Calculations on MoSeTe (P63mc, #186) with HSE06@PBE yield a calculated band gap of 1.1 eV.